compound & space group & case & theory & remark & result \\
\hline
ordered Sn₀.₇₅Ge₀.₂₅O₂ & No. 115 & (110) biaxial strain, ε = -1% & PET-OMat-S+D3(BJ) (machine-learned potential) & - & strain energy Es 1.489 meV/atom; mean in-plane stress σ∥ (positive = tensile) -1.827 GPa \\
AuAg₃ & No. 139 & (001) biaxial strain, ε = -2% & MACE-MPA-0 (machine-learned potential) & - & strain energy Es 3.745 meV/atom; mean in-plane stress σ∥ (positive = tensile) -1.789 GPa \\
Ta2Ti2GeSi & P4mm & +0.75% shear strain between [110] and [001] & PET-OMAD-S (machine-learned potential) & - & strain energy Es 0.157 meV/atom; shear stress 0.424 GPa \\
SiSn & P63mc & +2% biaxial strain in the (0001) plane, other dimensions held & DFT (PBEsol) & - & strain energy Es 9.954 meV/atom; mean in-plane stress σ∥ (positive = tensile) 2.800 GPa \\
Sc2Se3 & Pnma & +4.5% biaxial strain in the (001) plane & vdW-DF3-opt1 & - & strain energy Es 32.74 meV/atom; mean in-plane stress σ∥ (positive = tensile) 5.302 GPa \\
NaSr2AcTe2Se2 & P2/m & +2% uniaxial strain along [010] & PET-OMat-S (machine-learned potential) & - & strain energy Es 2.319 meV/atom; uniaxial stress (+ tensile, − compressive) 1.076 GPa \\
Zn₂PN₃ & No. 36 & [100] axis strained uniaxially by -1% & DFT (PBEsol) & - & strain energy Es 0.889 meV/atom; uniaxial stress (+ tensile, − compressive) -2.740 GPa \\
ordered Mg₀.₁₂₅Cd₀.₈₇₅S₀.₁₂₅Se₀.₈₇₅ & No. 156 & (0001) biaxial strain, ε = -1.5% & PET-OMAD-S+D3(BJ) (machine-learned potential) & - & strain energy Es 3.070 meV/atom; mean in-plane stress σ∥ (positive = tensile) -1.250 GPa \\
InGa₅P₅Sb & No. 156 & (0001) biaxial strain, ε = +2.4% & optB88-vdW & - & strain energy Es 12.08 meV/atom; mean in-plane stress σ∥ (positive = tensile) 3.184 GPa \\
zinc-blende CdSe & - & [110] axis strained uniaxially by +2% & Stillinger-Weber (force field) & - & strain energy Es 2.726 meV/atom; uniaxial stress (+ tensile, − compressive) 1.570 GPa \\
Sr₂RuH₆ & No. 225 & +3% equibiaxial strain in (001), other strain components zero & DFT (PBEsol) & - & strain energy Es 8.255 meV/atom; mean in-plane stress σ∥ (positive = tensile) 3.516 GPa \\
MgPbSn2Te4 & P2/m & +3% biaxial strain in the (001) plane & SCAN & - & strain energy Es 11.02 meV/atom; mean in-plane stress σ∥ (positive = tensile) 1.841 GPa \\
GaAl3AsSb3 & P3m1 & +1.2% uniaxial strain along [0001] & r²SCAN+SOC & - & strain energy Es 1.444 meV/atom; uniaxial stress (+ tensile, − compressive) 1.382 GPa \\
LiZrPtIn & No. 216 & (001) biaxial strain, ε = -1% & DFT (r2SCAN) & - & strain energy Es 2.025 meV/atom; mean in-plane stress σ∥ (positive = tensile) -1.756 GPa \\
La₄S₂TeSeH₄ & No. 12 & (001) biaxial strain, ε = +1.6% & mBEEF & - & strain energy Es 4.250 meV/atom; mean in-plane stress σ∥ (positive = tensile) 2.235 GPa \\
Sn2Ge3S2Se3 & R3m & -2.25% uniaxial strain along [0001], other dimensions held & DFT (PBEsol) & doubtful: it relaxed to a cell whose proportions differ from the given one's by over 8% & strain energy Es 2.206 meV/atom; uniaxial stress (+ tensile, − compressive) -1.468 GPa \\
RbMg₄P₂As & No. 123 & [100] axis strained uniaxially by +2.4% & DFT (PBEsol) & - & strain energy Es 3.528 meV/atom; uniaxial stress (+ tensile, − compressive) 1.917 GPa \\
NaAgHgGeSSe₃ & No. 1 & (010) biaxial strain, ε = -2% & DFT (r2SCAN) & - & strain energy Es 1.842 meV/atom; mean in-plane stress σ∥ (positive = tensile) -0.520 GPa \\
Y₃Ru₂Au & No. 123 & [100] axis strained uniaxially by +1.5% & PET-OMAD-S (machine-learned potential) & - & strain energy Es 1.713 meV/atom; uniaxial stress (+ tensile, − compressive) 1.811 GPa \\
ordered Cs₀.₅K₀.₅AgO₂ & No. 5 & (001) biaxial strain, ε = -3% & DFT (r2SCAN) & - & strain energy Es 5.623 meV/atom; mean in-plane stress σ∥ (positive = tensile) -1.440 GPa \\
Li2O & P42/mnm & -3.6% biaxial strain in the (110) plane, other dimensions held & rigid-ion Morse (force field) & - & strain energy Es 26.81 meV/atom; mean in-plane stress σ∥ (positive = tensile) -13.48 GPa \\
ordered Cd₀.₇₅Hg₀.₂₅S₀.₅Te₀.₅ & No. 156 & +2% uniaxial deformation along [0001], cell otherwise fixed & DFT-LDA & - & strain energy Es 3.111 meV/atom; uniaxial stress (+ tensile, − compressive) 1.708 GPa \\
ordered In₀.₈Ga₀.₂P₀.₆As₀.₄ & No. 160 & [112̄0] axis strained uniaxially by +1.5% & DFT (PBEsol) & - & strain energy Es 1.419 meV/atom; uniaxial stress (+ tensile, − compressive) 1.198 GPa \\
chalcopyrite CuBS₂ & - & (110) biaxial strain, ε = +3% & r²SCAN+D3(BJ) & - & strain energy Es 19.93 meV/atom; mean in-plane stress σ∥ (positive = tensile) 7.361 GPa \\